When an Au substitutional on Pt (Au_Pt) (9-fold site) in HfPtAl intermetallic (P-62c) (substituted fraction x = 1/12) is calculated with HSE06, the density of states within about 0.4 eV of the Fermi energy is 0.269 states/eV per atom.
When a Bi substitutional on Ge (Bi_Ge) (next to 1 Ge and 4 Rh) in Y2IrRh3Ge4 (yttrium iridium rhodium germanide) (C222) (substituted fraction x = 1/12) is calculated with r²SCAN, the density of states within about 0.4 eV of the Fermi energy is 0.447 states/eV per atom.
When ScTi2Co3 (P4/mmm) is calculated with r²SCAN, the density of states within about 0.4 eV of the Fermi energy is 0.440 states/eV per atom, the spin polarization P close to the Fermi level is 65.16 % and the maximum site-projected spin moment is 1.310 μB.
We ran GGA-PBEsol on a Co substitutional on Ni (Co_Ni) in YNi4In intermetallic (F-43m) (substituted fraction x = 1/16) and found that its density of states within about 0.4 eV of the Fermi energy is 0.842 states/eV per atom, its spin polarization P close to the Fermi level is -4.68 % and its maximum site-projected spin moment is 0.409 μB.
When Zn substituting for Pd (next to 4 Pd and 8 Pt) in IrPt4Pd3 (C2/m) (1 in 12) is calculated with r²SCAN, the density of states within about 0.4 eV of the Fermi energy is 1.276 states/eV per atom.
We ran GGA-PBEsol on a Pb substitutional on Al (Pb_Al) in PdAl2 intermetallic (Fm-3m) (6.25% Pb-doped) and found that its density of states within about 0.4 eV of the Fermi energy is 0.387 states/eV per atom.
When a neutral Pd vacancy (site 3 of 4) in PtPd9Au2 (P4/mmm) (24-atom cell) is calculated with r²SCAN, the density of states within about 0.4 eV of the Fermi energy is 1.422 states/eV per atom.
We ran r²SCAN+D3(BJ) on a neutral Pd vacancy (V_Pd) (11-fold site) in CaPd6As4 (calcium palladium arsenide) (P-6m2) (33-atom supercell) and found that its density of states within about 0.4 eV of the Fermi energy is 0.498 states/eV per atom.
When RuRh7Pt4 intermetallic (P-3m1) is calculated with r²SCAN, the density of states within about 0.4 eV of the Fermi energy is 1.392 states/eV per atom.
We ran r²SCAN-L on a neutral Ni vacancy (V_Ni) (site 1 of 4) in Ca3LaNi8 intermetallic (R3m) (36-atom supercell) and found that its density of states within about 0.4 eV of the Fermi energy is 0.774 states/eV per atom.
We ran optB88-vdW on a Ta substitutional on W (Ta_W) in WAs2 (tungsten diarsenide) (C2/m) (8.33% Ta-doped) and found that its density of states within about 0.4 eV of the Fermi energy is 0.427 states/eV per atom.
We ran GGA-PBEsol on Hf2CoSi2 (hafnium cobalt silicide) (C2/m) and found that its density of states within about 0.4 eV of the Fermi energy is 0.594 states/eV per atom.
When a neutral Pt vacancy (next to 5 Cu, 1 Ni and 6 Pt) in Pt3NiCu4 (Amm2) (32-atom cell) is calculated with r²SCAN, the density of states within about 0.4 eV of the Fermi energy is 0.754 states/eV per atom, the spin polarization P close to the Fermi level is -30.16 %, the total magnetic moment per cell is 3.444 μB and the maximum site-projected spin moment is 0.762 μB.
When neutral antisite Pt on the Ag sublattice (Pt_Ag) (site 3 of 7) in Pt5Ag7 intermetallic (Pm) (36-atom supercell) is calculated with GGA-PBEsol, the density of states within about 0.4 eV of the Fermi energy is 0.544 states/eV per atom.
We ran optB88-vdW on a Mo substitutional on Ta (Mo_Ta) in Ta2V3Ni intermetallic (R-3m) (substituted fraction x = 1/8) and found that its density of states within about 0.4 eV of the Fermi energy is 1.154 states/eV per atom.
When a neutral Ta-on-Sn antisite in TaSn2 (P3112) (27-atom cell) is calculated with r²SCAN+D3(BJ)-ATM, the density of states within about 0.4 eV of the Fermi energy is 0.407 states/eV per atom.
We ran HSE12s on a Zn substitutional on Ni (Zn_Ni) in Ni4Si (nickel silicide) (I4/m) (25% Zn-doped) and found that its density of states within about 0.4 eV of the Fermi energy is 0.288 states/eV per atom.
We ran LDA on CuAl2O4 (copper aluminate) (I41/amd) and found that its density of states within about 0.4 eV of the Fermi energy is 0.723 states/eV per atom and its maximum site-projected spin moment is 0.000 μB.
When Ca2Cu3ZnGe4 (P-4m2) is calculated with r²SCAN+SOC, the density of states within about 0.4 eV of the Fermi energy is 0.308 states/eV per atom.
We ran r²SCAN+SOC on neutral antisite Pt on the La sublattice (Pt_La) (next to 7 Pt) in La4Pt3Au intermetallic (Pmm2) (32-atom supercell) and found that its density of states within about 0.4 eV of the Fermi energy is 0.670 states/eV per atom.
We ran HSEsol on Ir3Rh2 (I4/mmm) and found that its density of states within about 0.4 eV of the Fermi energy is 0.802 states/eV per atom.
We ran HSEsol on Zr6CoGa2 intermetallic (P-62m) and found that its density of states within about 0.4 eV of the Fermi energy is 0.813 states/eV per atom.
We ran GGA-PBEsol on a K substitutional on Ba (K_Ba) (10-fold site) in BaIrO3 (barium iridate) (C2/c) (substituted fraction x = 1/6) and found that its density of states within about 0.4 eV of the Fermi energy is 0.608 states/eV per atom.
When V5B2Ge (I4/mcm) is calculated with r²SCAN, the density of states within about 0.4 eV of the Fermi energy is 0.434 states/eV per atom.